## gas-phase reaction CH3C(O)OH + Si(OH)3(Si(OH)3) → SiH(OH)3 + Si(OH)3(OC(O)(CH3)), second reactant: a molecular model of an oxygen vacancy, which is an Si-Si bond; surface modeled: silica
ωB97X-D3(BJ) results
S(TS) − S(separated reactants) at 298 K and 1 bar on the singlet spin surface: -204.1 J/(mol K)
zero-point vibrational energy contribution to the enthalpy of activation from separated reactants along the singlet path: 2.8 kJ/mol

## ScOs2 in P63/mmc, averaged over orientations, single crystal with fully diffuse surfaces
RPBE + a Boltzmann size-effect model results
remark: not checked against measurements; its bulk resistivity comes from a calculation that missed its lab check; the mean free path is too short for Boltzmann transport to be reliable
square-wire resistivity at 295 K and 5 nm linewidth: 110 uOhm cm
square-wire resistivity at 295 K and 10 nm linewidth: 95.3 uOhm cm
square-wire resistivity at 295 K and 20 nm linewidth: 88.3 uOhm cm
square-wire resistivity at 295 K and 50 nm linewidth: 84.3 uOhm cm